DFT results

Formula; Symmetry; Method; Remark; Result
Mg₂SiGeO₆; C2/m, No. 12; MACE-MPA-0 (machine-learned potential); -; E_f -2.4 eV/atom
Cd₄ZnSeTe₄; R3m, No. 160; PBEsol; -; E_f -0.4 eV/atom
Mn2CoCd; F-43m; SevenNet-0 (machine-learned potential); not the ground state; lowest zone-centre optic mode frequency (negative when imaginary) 114.5 cm⁻¹
ZnMg₅Se₄Te₂; P3m1, No. 156; r²SCAN; -; V/N 28 Å³/atom